OH-terminated amorphous SiO2 (4.1 OH nm⁻²), reaction O-H* + RuCp2 → O-Ru(C5H5)* + CpH (RuCp2 = bis(cyclopentadienyl)ruthenium) at a full inhibitor layer of bis(dimethylamino)dimethylsilane (bound by SiMe2(NMe2)2 + H* → SiC4H12N* + C2H7N; 2.1 per nm²), 1.45 nm² cell; r2SCAN+rVV10 (remark: an unconfirmed saddle; one patch of a glass that a learned potential made; the slab has a lower form); d(H–C) of the reacting pair at the TS 1.16 angstrom; d(Ru–O) of the reacting pair at the TS 2.93 angstrom; d(O–H) of the reacting pair at the TS 1.60 angstrom; TS Ru–C distance (reacting, shortest of 5) 2.18 angstrom; reacting Ru-C distance at the transition state, longest of 5 2.45 angstrom
amorphous HfO2 with 6.7 OH per nm², reaction O-H* + HfCp2Me2 → O-Hf(C5H5)2Me* + CH4 (HfCp2Me2 = bis(cyclopentadienyl)dimethylhafnium) at a full inhibitor layer of butanethiol (bound by BuSH + OH* → C4H9S* + H2O; 3.3 per nm²), less one molecule per cell,, 1.19 nm² cell; r2SCAN+rVV10 (remark: one patch of a glass that a learned potential made); d(H–C) of the reacting pair at the TS 1.53 angstrom; d(Hf–O) of the reacting pair at the TS 2.20 angstrom; d(O–H) of the reacting pair at the TS 1.10 angstrom; d(Hf–C) of the reacting pair at the TS 2.59 angstrom
clean Ru(0001), reaction [C6H5N]H* + Ru(EtCp)(dmpd) → [C6H5N]Ru(EtCp)* + Hdmpd (Ru(EtCp)(dmpd) = (2,4-dimethylpentadienyl)(ethylcyclopentadienyl)ruthenium) at a full inhibitor layer of aniline (bound by aniline → C6H6N* + ½ H2; 1.9 per nm²), 1.57 nm² cell; r2SCAN+rVV10; d(H–C) of the reacting pair at the TS 1.39 angstrom; d(Ru–N) of the reacting pair at the TS 2.19 angstrom; d(N–H) of the reacting pair at the TS 1.44 angstrom; TS Ru–C distance (reacting, shortest of 5) 2.10 angstrom; reacting Ru-C distance at the transition state, longest of 5 3.00 angstrom
amorphous Si3N4 with 4.3 NH2 and 4.3 NH per nm², reaction N-H* + Hf(MeCp)2Me2 → N-Hf(MeCp)2Me* + CH4 (Hf(MeCp)2Me2 = dimethylbis(methylcyclopentadienyl)hafnium) at a full inhibitor layer of acetic acid (bound by AcOH + NH2* → C2H3O2* + NH3; 4.3 per nm²), 1.16 nm² cell; r2SCAN+rVV10 (remark: one patch of a glass that a learned potential made; the slab has a lower form); d(H–C) of the reacting pair at the TS 1.30 angstrom; d(Hf–N) of the reacting pair at the TS 3.03 angstrom; d(N–H) of the reacting pair at the TS 1.45 angstrom; d(Hf–C) of the reacting pair at the TS 2.50 angstrom